[DFT-r2SCAN] Cd3Zn2S3Te2 [I-4m2], (100) surface, 4.2 Å film: calculated smallest direct gap = 1.877 eV
[HISS] HfNbCS(11-20) [P-6m2, #187], 5.0 Å thick film: calculated energy gap = 0.0 eV